Formula  Space group  Method  Atomic volume [Å3/atom]
Ge6Mn6Ti  #191  r2SCAN  13.9
AlCaNi3Zn  #189  r2SCAN  14.8
Br2Er2N  #164  r2SCAN+rVV10  21.4
Cd2HgSeTe2  #119  r2SCAN+rVV10  32.5
SeTe4Zn5  #82  r2SCAN+rVV10  26.9
O16SiSn7  #148  r2SCANh  10.4
AcC2  I4/mmm  r2SCAN+rVV10  18.8
Cu8GeS12Sn3  #1  B3LYP  21.1
Ac3O7U  #63  HSE06  17.4
Mg2Zr  #12  r2SCAN  22.4
Ni2GaGe3  C2221  r2SCAN  14.5
InPdTb  #189  r2SCAN  21.8